First-principles data

| compound | space group | system | functional | remark | result |
|---|---|---|---|---|---|
| La₂FeZnO₆ | R3̄, no. 148 | at 10 gigapascals | r2SCAN-L | - | maximum spin magnetic moment on a single atom 1.673 μB |
| SrPbFeNbO₆ | F4̄3m, no. 216 | - | HSE06 | not the ground state | maximum spin magnetic moment on a single atom 4.190 μB |
| Cu₂NiSiS₃Te | Cm, no. 8 | - | PBEsol+SOC | - | maximum spin magnetic moment on a single atom 0.780 μB; maximum absolute local orbital moment 0.083 μB |
| Cd2MnS3 | P63mc | on the lattice of Cd2ZnS3 | HSE06 | - | maximum spin magnetic moment on a single atom 4.493 μB |